First-principles data

[LDA] ordered Ta1.5Nb2.5Au (Amm2, No. 38) (remark: doubtful: it includes the strain energy of another functional's geometry): mixing enthalpy with respect to Fmmm Ta4Au and Fmmm Nb4Au = -3.465 meV per atom